the study of adsorption in BEEF-vdW (on RPBE's structures) run on Hf₄N₅Zr [I4/m], (310)-oriented surface finished: spread of the adsorption energy of O over BEEF-vdW's ensemble = 0.39 eV